Computed values

When an O atom (bonded to 1 In, 1 Ga and 1 Zn; 3.73 Å from the defect) at interstitial H (charge +1; as a hydroxyl; nearest metals Ga at 2.5 Å, Ga at 2.7 Å, In at 2.8 Å, Ga at 3.3 Å and Ga at 3.9 Å) in underdense amorphous InGaZnO4 of density 4.75 g/cm³ is calculated with r²SCAN (remark: such values missed their lab check; a learned potential made the glass; includes a lasting rearrangement of the glass), the ¹⁷O quadrupolar coupling constant C_Q is 5.70 MHz and the electric field gradient asymmetry parameter is 0.38.